Task: estimate the DFT-PBEsol result for Be2Zn3S4Se [R3m] (+2.4% uniaxial deformation along [11-20], cell otherwise fixed).
Answer: theoretical band gap 2.56 eV